Calculated properties

Calculations on SiH2OC(CH3)(CHC(CH3)(O)) adsorbed on Ni/Si-terminated NiSi(111) with rev-vdW-DF2 yield a O-Si bond length within the adsorbate of 1.69 Å and a longest Si-H bond length within the adsorbate of 1.51 Å.